DFT results

## bare Mo(110) versus amorphous Si3N4 with 4.3 NH2 and 4.3 NH per nm², initial uptake of MoCl5 after the inhibitor trichloro(propyl)silane (100 Pa; a full layer wherever it stays), precursor at 10 Pa
transition-state theory on r2SCAN+rVV10 (no better than guessing on published processes) results
remark: this method missed its lab check on sticking probabilities; first steps on ideal surfaces, not a film's selectivity; one patch of a glass that a learned potential made; the slab has a lower form; this approach missed its lab check on selectivity; uptake on Mo(110) is rough; uptake on Si3N4 is rough
decadic logarithm of the uptake rate ratio r(Mo(110))/r(Si3N4) at 250 °C: 17.5